LaYNi₇ (R3m) by r²SCAN+rVV10 (remark: doubtful: it includes the strain energy of another functional's geometry) -> formation energy from the elements -0.29 eV atom⁻¹
Sc8C3NS3 (R-3m), neutral C-on-S antisite, 30-atom cell, from the pure elements by r2SCAN meta-GGA -> formation energy E_f 4.04 eV
Co₆Ga₅Ge (Cmmm), neutral cobalt vacancy defect (VCo) (next to 6 Co, 7 Ga and 1 Ge), 36-atom cell by r2SCAN meta-GGA -> mean radial shift ⟨Δr⟩ of the defect's first neighbours (negative if inward) -0.023 Å, largest displacement magnitude among host-lattice atoms 0.085 Å
(112̄0) IrSb surface (P6₃/mmc), 10.0 Å film by optPBE-vdW (remark: doubtful: it includes the strain energy of another functional's geometry) -> surface energy γ 1.13 J/m²